Computed values

compound, space group, case, theory, remark, result
Mg5S2SeTe2, No. 119, -, PBE, -, direction-averaged hole mass mh (harmonic mean) 0.747 mₑ; Voigt–Reuss–Hill shear modulus 15.24 GPa; VRH Young's modulus 40.94 GPa; c11 70.94 GPa; c12 25.73 GPa
Al3B5N8, Cm, +1% uniaxial strain along [100], PBEsol, doubtful, direction-averaged hole mass mh (harmonic mean) 0.758 mₑ